Calculated properties

hafnium oxide (space group Pca2$_{1}$), Zr–Si complex (Zr$_{Hf}$–Si$_{Hf}$), defect charge -1, electron spin 1/2, point symmetry ~C1 by PBEsol on HSE06 geometries (remark: the electron may be partly the host's own) => net unpaired spin on all hafnium atoms combined 0.07 electrons, net unpaired spin on all oxygen atoms combined 0.36 electrons, net unpaired spin on all silicon atoms combined 0.55 electrons, net unpaired spin on all zirconium atoms combined 0.01 electrons
ordered Hf$_{0.5}$Zr$_{0.5}$O$_{2}$ (space group Pc), O–Si complex (O$_{i}$–Si$_{Hf}$), polar orthorhombic polymorph, (001) planes occupied alternately by hafnium and zirconium, defect with net charge -1, electron spin 1/2 and symmetry close to C1 by HSE06 (remark: this charge is never the stable one) => net unpaired spin on all hafnium atoms combined 0.00 electrons, net unpaired spin on all oxygen atoms combined 1.03 electrons, net unpaired spin on all silicon atoms combined 0.00 electrons, net unpaired spin on all zirconium atoms combined -0.03 electrons